Computed values

the CoNi<sub>3</sub>Cu<sub>4</sub>(11-20) surface (R3m, rhombohedral) (4.9 Å thick film) was studied in r2SCAN, where its surface energy equals 2.20 J/m².
the ZrHgS<sub>2</sub>(100) surface (C2/c, monoclinic) (9.3 Å thick film) was studied in r2SCAN, where its surface energy equals 0.43 J/m².
Within r2SCAN+rVV10, the ZrTiN(010) surface (C2/m, monoclinic) (9.5 Å thick film) is found to have a surface energy of 2.56 J/m².
Within SOGGA, the MgAgCl<sub>3</sub>(11-20) surface (R-3, rhombohedral) (9.7 Å thick film) (remark: doubtful: it includes the strain energy of another functional's geometry) is found to have a surface energy of 0.23 J/m².
Within r2SCAN, the FeCr<sub>2</sub>Se<sub>4</sub>(110) surface (C2/m, monoclinic) (17.0 Å thick film) (remark: doubtful: it includes the strain energy of another functional's geometry) is found to have a surface energy of 0.63 J/m².
Within r2SCAN, the La<sub>3</sub>GeS<sub>2</sub>(11-20) surface (P-3m1, trigonal) (4.2 Å thick film) is found to have a surface energy of 1.01 J/m².
Within HSE06, the (1 0 0) surface plane of Hg1 Sn1 Te4 Tl2 (I-42m, no. 121) (16.8 Å thick film) is found to have a surface energy of 0.12 J/m².
Within SOGGA, the (110) surface of VMoRu (P4/nmm) (8.5 Å film) (remark: doubtful: it includes the strain energy of another functional's geometry) is found to have a surface energy of 2.96 J/m².
the LaRuAsO(100) surface (P4/nmm, tetragonal) (8.2 Å thick film) was studied in HSE06 (remark: doubtful: it includes the strain energy of another functional's geometry), where its surface energy equals 1.43 J/m².
the In<sub>3</sub>GaP<sub>2</sub>Sb<sub>2</sub>(11-20) surface (R3m, rhombohedral) (8.6 Å thick film) was studied in HSE06 (remark: doubtful: it includes the strain energy of another functional's geometry), where its surface energy equals 0.48 J/m².
the Y<sub>4</sub>RuPt<sub>3</sub>(110) surface (P4/mmm, tetragonal) (12.1 Å thick film) was studied in PBEsol, where its surface energy equals 1.34 J/m².
Within HSE06, the MgScPt(001) surface (Pnma, orthorhombic) (8.3 Å thick film) (remark: doubtful: it includes the strain energy of another functional's geometry) is found to have a surface energy of 1.28 J/m².
Within r2SCAN+D3(BJ), the (010) surface of Ba2IrO3 (Immm) (6.0 Å film) is found to have a surface energy of 1.46 J/m².
the CsAlSe<sub>2</sub>(001) surface (C2/c, monoclinic) (11.1 Å thick film) was studied in MACE-MPA-0 (machine-learned potential), where its surface energy equals 0.39 J/m².
Within HSE12s, the Y<sub>2</sub>Ta<sub>2</sub>C<sub>3</sub>(001) surface (C2/m, monoclinic) (16.3 Å thick film) (remark: doubtful: it includes the strain energy of another functional's geometry) is found to have a surface energy of 1.97 J/m².
the Rb<sub>2</sub>NaIrBr<sub>6</sub>(10-10) surface (P-3m1, trigonal) (19.1 Å thick film) was studied in PET-OMAD-S+D3(BJ) (machine-learned potential), where its surface energy equals 0.24 J/m².